{"compound": "amorphous GaZnO_x (Ga/Zn = 1/5)", "system": "Zn atom (bonded to 4 O; 3.24 Å from the defect) at an O vacancy (charge +2; the missing O was bonded to 2 Ga and 1 Zn; nearest metals Zn at 2.3 Å, Ga at 2.9 Å, Ga at 2.9 Å, Zn at 3.0 Å and Zn at 3.2 Å)", "method": "r2SCAN meta-GGA", "remark": "not checked against measurements; a learned potential made the glass; includes a lasting rearrangement of the glass; without the cell's charged background, about 0.2 eV higher per unit of positive charge; with the core hole its sign may differ", "Zn 1s BE shift (initial state only) vs. mean Zn BE of the defect-free film [eV]": 0.52, "initial-state Zn 1s core-level binding energy shift relative to the same atom in the defect-free structure [eV]": 0.39}